Computed values

## NbAu2 in I4/mmm
r²SCAN results
density: 15.43 g/cm³
mean distance to the nearest neighbour: 2.837 Å
lattice constant a: 3.446 Å
lattice constant c: 8.823 Å
mean distance from the Nb site to its 10 nearest neighbours: 2.869 Å